DFT results

At the r2SCAN+rVV10 level, an AgLaBaTe2S(130) slab (space group Cmcm) (terminated by Ag over S) shows a surface energy γ of 0.51 J/m².

At the PBE0 level, the (V_O + H_i) complex in HZO (space group Pc) (an ordered alloy) shows a (-1/-2) CTL above the VBM of 5.58 eV and a (-2/-3) CTL above the VBM of 5.78 eV.

According to r2SCAN+U, a configurationally random alloy of CaSc0.75V1.25O4 (space group P2_1/c) has a volume of 11.0 A^3/atom.

At the r2SCAN with HSE06 band edges level, the Cu_Zn defect in ZnCs3H5 (space group I4/mcm) (in equilibrium with the phases into which the crystal would decompose) shows a ΔE_f(q = +2) with the Fermi energy at the VBM of 0.88 eV, a ΔE_f(q = +1) with the Fermi energy at the VBM of 0.10 eV, a ΔE_f(q = 0) with the Fermi energy at the VBM of 1.48 eV and a ΔE_f(q = -1) with the Fermi energy at the VBM of 2.94 eV.

At the DFT-r2SCAN level, the (112) surface of tetragonal CrB (space group I41/amd) (ending in B over Cr) shows a shift of the outer B atoms toward the vacuum, relative to the slab midplane of -0.03 angstrom.

According to r2SCAN with HSE06 band edges, the F_O defect in Ti2Nd2O5S2 (space group I4/mmm) (site 8g at 0 0.5 0.1, in the growth that favours it most) (remark: further charges may be stable) has a ΔE_f(q = +1) with the Fermi energy at the VBM of -1.38 eV.

According to DFT-r2SCAN, a configurationally random alloy of ZnO0.031S0.969 (space group F-43m) has a mean nearest-neighbor Zn–S bond distance of 2.33 angstrom and a mean nearest-neighbor Zn–O bond distance of 2.04 angstrom.

According to DFT-r2SCAN, a SnCo4Sb12(100) slab (space group Im-3) (terminated by 2 Sb over 2 Sb and 4 Co and, on the other side, terminated by SnSb4 over 2 Sb) has an average surface energy of the two slab faces of 0.71 J/m² and a mean direction-averaged surface stress (tensile positive) of 1.0 N/m.

At the DFT-r2SCAN level, a SnGa2Co2(01-11) slab (space group P-3m1) (terminated by Ga over Co) shows a directionally averaged tensile surface stress of 1.0 N/m.

At the DFT-r2SCAN level, a neutral P vacancy in Hf3P2 (space group Pnma) (site 4c at 0.47 0.25 0.82, P-rich) shows an E_f (unrelaxed) of 4.79 eV.

At the r2SCAN with HSE06 band edges level, the Ce_Ca defect in Al2CaSiO6 (space group Cc) (in the growth that favours it most) (remark: further charges may be stable) shows a ΔE_f(q = +2) with the Fermi energy at the VBM of -5.86 eV, a ΔE_f(q = +1) with the Fermi energy at the VBM of -3.66 eV and a ΔE_f(q = 0) with the Fermi energy at the VBM of 2.09 eV.

According to DFT-HSE06, a CuAu-type GaInP2(100) slab (terminated by GaP over InP, from the bulk band edges) has an EA of 3.98 eV.

According to DFT-r2SCAN, a C14 Os2Sm(10-10) slab (terminated by Sm2Os over 2 Os) has a workfunction of 2.89 eV.

At the DFT-r2SCAN level, a CuSrAs(0001) slab (space group P6_3/mmc) (terminated by half a plane of Sr over CuAs, from the bulk band edges) (remark: The ionisation energy lies outside the usual range, so it may be wrong) shows an ionization energy of 1.70 eV.

According to r2SCAN with HSE06 band edges, Ge on Mg's site in MgGeTeO6 (space group P-31c) (in equilibrium with the phases into which the crystal would decompose) (remark: further charges may be stable) has a ΔE_f(q = +2) with the Fermi energy at the VBM of -2.61 eV, a ΔE_f(q = +1) with the Fermi energy at the VBM of 0.56 eV and a ΔE_f(q = 0) with the Fermi energy at the VBM of 3.55 eV.

At the DFT-HSE06 level, a Cd4Te3S(010) slab (space group Pmm2) (terminated by CdTe over CdTe and CdS, from the bulk band edges) shows an ionization energy of 5.64 eV.

According to r2SCAN with HSE06 band edges, the F_O defect in yttrium aluminium monoclinic (Y4Al2O9) (site 4e at 0.19 0.0 0.61, in the growth that favours it most) (remark: further charges may be stable) has a ΔE_f(q = +1) with the Fermi energy at the VBM of -4.31 eV and a ΔE_f(q = -1) with the Fermi energy at the VBM of 7.66 eV.

According to DD-RSH-CAM, the N_O defect in Sc2BaSi3O10 (space group P2_1/m) (site 4f at 0.46 0.14 0.17) has a (0/-1) CTL above the VBM of 3.98 eV and a (0/-1) CTL below the CBM of 4.80 eV.

According to DFT-r2SCAN, a copper(I) oxide(120) slab (space group P2_1/m) (terminated by half a plane of Cu over O) has a directionally averaged tensile surface stress of 0.9 N/m.

According to DFT-r2SCAN, yttrium oxytungstate (space group P2/c) has a nearest-neighbour bond length d(W–O) of 1.84 angstrom and a nearest-neighbour bond length d(Y–O) of 2.24 angstrom.

At the DFT-r2SCAN level, a PtScP(001) slab (space group Pnma) (terminated by Pt over P) shows a surface energy γ of 1.55 J/m².

At the DFT-r2SCAN level, a Pd2LaSbP(001) slab (space group P4/nmm) (terminated by half a plane of Pd over Sb) shows a shift of the outer Pd atoms toward the vacuum, relative to the slab midplane of -0.56 angstrom.

According to DD-RSH-CAM, the V_S defect in CuY3GeS7 (space group P6_3) (site 6c at 0.1 0.58 0.26) (remark: further charges may be stable) has a (+2/0) CTL above the VBM of 1.17 eV and a (+2/0) CTL below the CBM of 2.10 eV.

At the DFT-r2SCAN level, C on O's site next to In on Hf's site in monoclinic HfO2 (space group P21/c) (remark: the host may rearrange around C_O–In_Hf(+5)) shows a (+5/+3) CTL above the VBM of 1.58 eV.